Calculated properties

Compound & Theory & Remark & Standard deviation over sites of the effective correlation energy U [eV] \\
\hline
amorphous indium gallium oxide (In:Ga = 3:1 in atomic ratio) with interstitial oxygen & HSE06 (relaxed in HSE06) & a learned potential made the glass; not checked against measurements, and a related check on crystals missed & 0.33 \\
nitrogen substituting for oxygen in amorphous indium gallium zinc oxide (In:Ga:Zn = 1:1:2) & HSE06 (relaxed in HSE06) & a learned potential made the glass; not checked against measurements, and a related check on crystals missed & 0.44 \\
amorphous indium zinc oxide (In:Zn = 1:5 in atomic ratio) with interstitial oxygen & HSE06 (relaxed in HSE06) & a learned potential made the glass; not checked against measurements, and a related check on crystals missed & 0.27 \\
O interstitial defect in amorphous InGaZnO$_{4}$ & HSE06 (relaxed in HSE06) & a learned potential made the glass; not checked against measurements, and a related check on crystals missed & 0.46 \\
nitrogen substituting for oxygen in amorphous indium gallium zinc oxide (In:Ga:Zn = 1:3:2) & r²SCAN & a learned potential made the glass; not checked against measurements, and a related check on crystals missed; a single hole may be bound too weakly & 0.57 \\
substitutional N on the O site in amorphous In-Zn-O (In:Zn = 2:1) & DD-PBE0 & a learned potential made the glass; not checked against measurements, and a related check on crystals missed; a single hole may be bound too weakly & 0.57 \\